Simulation summary

| formula | space group | method | result |
|---|---|---|---|
| Na2Ag3O4 | C2/m | r2SCAN | density 5.38 g/cm³; cohesive energy 3.07 eV/atom; states at Fermi level 0.41 per eV per atom |
| UOs2 | P63/mmc, hexagonal | r2SCAN | largest atomic moment 1.81 μB; magnetisation 0.38 T; size of the spin polarisation at Fermi level 12 %; lead of parallel spins over the best other order 31 meV per magnetic atom |
| ZnSiAsP | I212121 | r2SCANh | formation energy -0.35 eV per atom |
| CdZnSiTe4 | I-4 | r2SCAN | formation energy -0.36 eV per atom |